Ti2NbCo6Ni3 [R3m, rhombohedral], -1% isotropic strain within the (11-20) plane
functional: PET-OMat-S (machine-learned potential)
E(ε) − E(0): 2.684 meV/atom
average of the two in-plane principal stresses (tension taken as positive): -3.678 GPa

kesterite Cu2ZnSnSe4 [I-4, tetragonal], ε_[100] = -3%, uniaxial
functional: PET-OMat-S (machine-learned potential)
E(ε) − E(0): 2.575 meV/atom
uniaxial stress (+ tensile, − compressive): -1.110 GPa

Pd2Pb [P6_3/mmc, hexagonal], +2% biaxial strain in (0001), no Poisson relaxation
functional: EAM (force field)
E(ε) − E(0): 10.44 meV/atom
average of the two in-plane principal stresses (tension taken as positive): 4.016 GPa

HfZrTi2Si8 [Pm, monoclinic], +1.6% isotropic strain within the (100) plane
functional: SevenNet-l3i5 (machine-learned potential)
E(ε) − E(0): 4.722 meV/atom
average of the two in-plane principal stresses (tension taken as positive): 3.030 GPa